With r2SCAN ΔSCF on r2SCAN+rVV10 geometries, we obtain for an F atom (bonded to Mo; F-Mo 1.85 Å; one of 3 alike) of intact adsorbed MoF6 on hydroxyl-covered monoclinic HfO2(001) with a bridging OH density of 7.6 × 10¹⁴ cm⁻² (adsorbed at a surface density of 0.95 × 10¹⁴ per cm²) (remark: not checked against measurements; at best metastable, as a reacted form is lower; less sure, as electrons probably drifted into a level that the hole pulls down) a ΔBE(F 1s) vs. F bonded to Mo in MoF6(g) of -3.57 eV and a final-state component ΔE_final of the F 1s shift from F bonded to Mo in MoF6 gas of -1.46 eV.